Calculated properties

Q: What does AM05 give for trigonal Ta2NbCrN4 in P3m1, no. 156 (ε_biax = +1.2% in the (0001) plane) (remark: doubtful)?
A: The computed band gap is 0.00 eV.

Task: estimate the r²SCAN result for trigonal Cd2HgS2Te in P3m1, no. 156.
Answer: computed band gap 0.00 eV